Computed values

Q: What does DFT-PBEsol give for a neutral interstitial carbon atom (C_i) in tungsten disilicide (WSi2) in No. 71 (biaxially strained by -0.5% in the (100) plane, cell of 27 atoms)?
A: The largest shift of a host atom is 0.234 Å.

Task: estimate the DFT-PBE result for a neutral Mn interstitial in Mn in Fm-3m (27-atom cell) (remark: doubtful).
Answer: largest shift of a host atom 0.400 Å

Task: estimate the DFT-PBEsol result for a neutral interstitial carbon atom (C_i) in barium hexaboride (BaB6) in No. 166 (biaxially strained by +3% in the (111) plane, cell of 28 atoms).
Answer: largest shift of a host atom 0.421 Å

Q: What does DFT-r2SCAN give for the neutral tantalum self-interstitial (Ta_i) in alpha-tantalum (32-atom supercell)?
A: The largest shift of a host atom is 0.594 Å.

Q: What does DFT-PBEsol give for the neutral germanium self-interstitial (Ge_i) in α-germanium telluride (biaxially strained by -1.6% in the (0001) plane, cell of 32 atoms)?
A: The largest shift of a host atom is 0.698 Å.

Q: What does DFT-PBEsol give for a neutral vacancy on the oxygen sublattice (VO) (site 5 of 6) in HfZr3O8 in No. 25 (24-atom supercell)?
A: The largest shift of a host atom is 0.100 Å.

Task: estimate the DFT-r2SCAN result for a neutral vacancy on the hafnium sublattice (VHf) (14-fold site) in Hf3ZnN in No. 63 (30-atom supercell).
Answer: largest shift of a host atom 0.147 Å

Task: estimate the DFT-r2SCAN result for a neutral vacancy on the copper sublattice (VCu) in NaCu2 in No. 227 (48-atom supercell).
Answer: largest shift of a host atom 0.120 Å